Simulation summary

crystal, case, method, remark, result
"Si0.5Ge0.5(100), with OH on each dimer's Si and H on its Ge, on alternate sides of the row", "reaction Ge-H* + MoCl5 → Ge-MoCl4* + HCl at a full inhibitor layer of (dimethylamino)trimethylsilane (bound by SiMe3(NMe2) + H* → SiC3H9* + C2H7N; 3.3 per nm²), less one molecule per cell,, 1.22 nm² cell, gas at 10 Pa", transition-state theory on HSE06-D3(BJ)//r2SCAN+rVV10, "not checked against measurements; an electron may have moved between the precursor and the surface; from a constrained structure, not a true saddle; its electronic state is in doubt; one random arrangement of the alloy; with estimated vibrations", log10 of the rate constant of the reaction from the adsorbed state in s⁻¹ (400 °C) 0.9
"Si(100)-(2×1), with one H on each dimer atom, carrying the product of Mo(PhEt)2 → Mo(PhEt)* + PhEt (with further changes of bonds)", "reaction MoH2(PhEt)* + H2 → MoH2(H2)* + PhEt, in-plane cell area 1.18 nm², pressure of the gas 10 Pa", transition-state theory on optB88-vdW//r2SCAN+rVV10, not checked against measurements; a lower path may exist; the precursor's own reaction is doubtful; the products lie above the transition state, Arrhenius activation energy of the reaction from the adsorbed state (250 °C) 1.76 eV; log10 of the rate constant of the reaction from the adsorbed state in s⁻¹ (250 °C) -5.7; log10 of the reaction probability per collision (250 °C) -23.8
"amorphous Si2N2O functionalized with NH2 at 1.7/nm², OH at 3.4/nm² and NH at 3.4/nm²", "tetrakis(tert-butoxo)hafnium adsorbed, in-plane cell area 1.18 nm², pressure of the gas 10 Pa", transition-state theory on rev-vdW-DF2//r2SCAN+rVV10, "not checked against measurements; a lower, reacted state exists; crowded by its periodic images; one patch of a glass that a learned potential made; the slab has a lower form", "log10 of the equilibrium fractional coverage by the intact molecule, ignoring reactions (250 °C) -9.5"
pristine TiN(100), "reaction [C8H17O3P]H* + MoO2Cl2 → [C8H17O3P]MoOCl2(OH)* at a full inhibitor layer of octylphosphonic acid (bound by OctPO3H2 → PC8H18O3* + ½ H2; 5.0 per nm²), less one molecule per cell,, in-plane cell area 1.78 nm², pressure of the gas 10 Pa", transition-state theory on rev-vdW-DF2//r2SCAN+rVV10, "not checked against measurements; a higher saddle may lie on the way; from a constrained structure, not a true saddle; its electronic state is in doubt; the product can fall back, so it assumes a further step that takes 1 s; the top may be a constrained point on the way into the layer; with estimated vibrations", "log10 of the net rate per site in s⁻¹, ignoring competing reactions (250 °C) -4.4; log10 of the net rate per site in s⁻¹, ignoring competing reactions (400 °C) -6.4; log10 of the net rate per site in s⁻¹, ignoring competing reactions (550 °C) -7.8"
"HfO2 (amorphous, 6.7 surface F per nm²)", "bis(cyclopentadienyl)ruthenium adsorbed, in-plane cell area 1.19 nm²", transition-state theory on HSE06-D3(BJ)//r2SCAN+rVV10, not checked against measurements; one patch of a glass that a learned potential made; the slab has a lower form, Arrhenius activation energy of molecular desorption (250 °C) 1.18 eV; log10 of the rate constant of molecular desorption in s⁻¹ (150 °C) 2.7; log10 of the rate constant of molecular desorption in s⁻¹ (250 °C) 5.4; log10 of the rate constant of molecular desorption in s⁻¹ (350 °C) 7.2; log10 of the rate constant of molecular desorption in s⁻¹ (450 °C) 8.5
bare Cu(111) slab, "(cyclopentadienyl)tris(dimethylamido)hafnium adsorbed on a full inhibitor layer of butanoic acid (bound by nPrCOOH → C4H7O2* + ½ H2; 6.1 per nm²), less one molecule per cell,, in-plane cell area 1.48 nm²", transition-state theory on optB88-vdW//r2SCAN+rVV10, not checked against measurements; with estimated vibrations, log10 of the rate constant of molecular desorption in s⁻¹ (150 °C) 10.5; log10 of the rate constant of molecular desorption in s⁻¹ (250 °C) 12.2
bare Ru(10-10) slab, "reaction Ru(EtCp)2 → C14H17Ru* + H* (by C-H scission; Ru(EtCp)2 = bis(ethylcyclopentadienyl)ruthenium) at a full inhibitor layer of aniline (bound by aniline → C6H6N* + ½ H2; 3.3 per nm²), less one molecule per cell,, in-plane cell area 0.92 nm²", r2SCAN+rVV10, not checked against measurements; r2SCAN+rVV10's magnetism here may be an artefact, "transition-state energy (relative to the separated reactants) -0.95 eV; shift of the transition-state energy by the inhibitor (inhibited less uninhibited surface, each at its best site) 2.55 eV; reaction energy (from the separated reactants to the adsorbed products) -1.54 eV"
distorted bare cubic TaN(100) surface, "reaction Hacac → C5H8O2* (in which its C bonds to the surface's N; Hacac = acetylacetone (enol)), in-plane cell area 1.54 nm², pressure of the gas 10 Pa", transition-state theory on r2SCAN+rVV10, "this method missed its lab check on sticking probabilities; a structure isn't fully relaxed; the ideal slab's distortion is peculiar to this cell; the product can fall back, so it assumes a further step that takes 1 s; with estimated vibrations", "log10 of the net rate per site in s⁻¹, ignoring competing reactions (150 °C) -13.0; log10 of the net rate per site in s⁻¹, ignoring competing reactions (250 °C) -10.6; log10 of the net rate per site in s⁻¹, ignoring competing reactions (350 °C) -8.9; log10 of the net rate per site in s⁻¹, ignoring competing reactions (450 °C) -7.7"
"amorphous MoO3 with an OH density of 4.1 nm⁻², as a model of native Mo oxide", "tricarbonyl(trimethylenemethane)ruthenium adsorbed on a full inhibitor layer of ethanol (bound by EtOH + OH* → C2H5O* + H2O; 3.4 per nm²), in-plane cell area 1.46 nm²", rev-vdW-DF2//r2SCAN+rVV10, not checked against measurements; one patch of a glass that a learned potential made, molecular adsorption energy (negative if bound) -0.57 eV
amorphous WO3 with 4.1 × 10¹⁴ OH/cm² (model of W native oxide), "reaction O-H* + Mo(MeCp)(CO)2(NO) → O-Mo(CO)2(NO)* + MeCpH (Mo(MeCp)(CO)2(NO) = dicarbonyl(methylcyclopentadienyl)(nitrosyl)molybdenum), in-plane cell area 1.46 nm², pressure of the gas 10 Pa", transition-state theory on rev-vdW-DF2//r2SCAN+rVV10, not checked against measurements; one patch of a glass that a learned potential made, Arrhenius activation energy of desorption of the gaseous product (250 °C) 0.57 eV; log10 of the rate constant of desorption of the gaseous product in s⁻¹ (250 °C) 12.5
amorphous SiO2 with 4.1 OH/nm², "reaction O-[C3H9Si]* + TiBr4 → O-TiBr3* + [C3H9Si]Br at a full inhibitor layer of (dimethylamino)trimethylsilane (bound by SiMe3(NMe2) + H* → SiC3H9* + C2H7N; 2.8 per nm²), less one molecule per cell,, in-plane cell area 1.45 nm²", r2SCAN+rVV10, not checked against measurements; one patch of a glass that a learned potential made; the slab has a lower form, transition-state energy (relative to the separated reactants) 1.45 eV; activation barrier (from the adsorbed state) 1.95 eV; reaction energy (from the separated reactants to the adsorbed products) 0.04 eV; reaction energy (from the separated reactants to the separated products) 0.12 eV
"NH2/NH-terminated amorphous Si3N4 (4.3 NH2/nm², 4.3 NH/nm²)", "reaction [C2H5S2]* + Ru(tmm)(CO)3 → [C2H5S2]Ru(tmm)(CO)2* + CO (Ru(tmm)(CO)3 = tricarbonyl(trimethylenemethane)ruthenium) at a full inhibitor layer of 1,2-ethanedithiol (bound by ethanedithiol + NH2* → C2H5S2* + NH3; 3.4 per nm²), in-plane cell area 1.16 nm²", rev-vdW-DF2//r2SCAN+rVV10, not checked against measurements; its edge-sharing tetrahedra may be unusually reactive; one patch of a glass that a learned potential made; the reference layer relaxed to a lower form; the slab has a lower form, reaction energy (from the separated reactants to the adsorbed products) 0.24 eV; reaction energy (from the separated reactants to the separated products) 0.45 eV
bare Co(0001) slab, "reaction Ru(PhEt)(Et-chd) → Ru(PhEt)* + Et-chd* (Ru(PhEt)(Et-chd) = (1-ethyl-1,4-cyclohexadiene)(ethylbenzene)ruthenium), in-plane cell area 1.47 nm²", optB88-vdW//r2SCAN+rVV10, not checked against measurements, "reaction energy (from the separated reactants to the adsorbed products, with the surface annealed) -3.12 eV"
bare W(110) slab, "MoF6 adsorbed on a full inhibitor layer of aniline (bound by aniline → C6H6N* + ½ H2; 2.7 per nm²), less one molecule per cell,, in-plane cell area 1.48 nm²", r2SCAN+rVV10, -, shortest distance from the molecule's F to the surface's W 2.03 Å; height of the precursor's Mo above the undisturbed layer's top heavy atom 0.3 Å; net Bader charge of the adsorbed molecule -2.03 e
"amorphous Ta2O5 with 4.7 OH per nm², carrying the product of O-H* + RuCp2 → O-Ru(C5H5)* + CpH", "reaction Ru(C5H5)* + H2 → RuH* + CpH, 1.27 nm² cell", optB88-vdW//r2SCAN+rVV10, not checked against measurements; one patch of a glass that a learned potential made; the reference surface relaxed to a lower form; the slab has a lower form, reaction energy (from the separated reactants to the separated products) 2.58 eV
hydroxylated monoclinic ZrO2 (-111) surface with a bridging OH density of 4.5 nm⁻², "reaction O-H* + Ru(EtCp)(dmpd) → O-Ru(dmpd)* + EtCpH (Ru(EtCp)(dmpd) = (2,4-dimethylpentadienyl)(ethylcyclopentadienyl)ruthenium), in-plane cell area 1.33 nm², pressure of the gas 10 Pa", transition-state theory on ωB97M-V//r2SCAN+rVV10, r2SCAN+rVV10 missed its lab check on sticking probabilities; crowded by its periodic images, "log10 of the net rate per site in s⁻¹, ignoring competing reactions (150 °C) -17.7; log10 of the net rate per site in s⁻¹, ignoring competing reactions (250 °C) -13.4; log10 of the net rate per site in s⁻¹, ignoring competing reactions (350 °C) -10.5; log10 of the net rate per site in s⁻¹, ignoring competing reactions (450 °C) -8.8"
H/Ge(100)-(2×1) at one H per dimer atom, "reaction AsH3 → AsH2* + H*, in-plane cell area 1.28 nm²", r2SCAN+rVV10, this method missed its lab check on barriers, activation barrier (from the adsorbed state) 1.98 eV; transition-state energy (relative to the separated reactants) 1.76 eV
wurtzite CoO(0001) with 5.7 bridging OH per nm² (a model of cobalt's native oxide), "reaction [C4H9S]* + Ru(tmm)(CO)3 → [C4H9S]Ru(tmm)(CO)2* + CO (Ru(tmm)(CO)3 = tricarbonyl(trimethylenemethane)ruthenium) at a full inhibitor layer of butanethiol (bound by BuSH + OH* → C4H9S* + H2O; 5.7 per nm²), 1.40 nm² cell, gas at 10 Pa", transition-state theory on rev-vdW-DF2//r2SCAN+rVV10, "not checked against measurements; from a constrained structure, not a true saddle; this method nearly closes the oxide's gap; with estimated vibrations", Arrhenius activation energy of the reaction from the adsorbed state (250 °C) 6.71 eV; log10 of the rate constant of the reaction from the adsorbed state in s⁻¹ (250 °C) -51.6; log10 of the reaction probability per collision (250 °C) -67.1
amorphous Al2O3 with 7.2 OH/nm², "reaction MoF6 → MoF5* + F* at a full inhibitor layer of butylphosphonic acid (bound by BuPO3H2 + OH* → PC4H10O3* + H2O; 5.4 per nm²), less one molecule per cell,, in-plane cell area 1.11 nm²", rev-vdW-DF2//r2SCAN+rVV10, not checked against measurements; a higher saddle may lie on the way; an unconfirmed saddle; one patch of a glass that a learned potential made; the reference layer relaxed to a lower form; the slab has a lower form, "shift of the transition-state energy by the inhibitor (inhibited less uninhibited surface, each at its best site) 1.06 eV"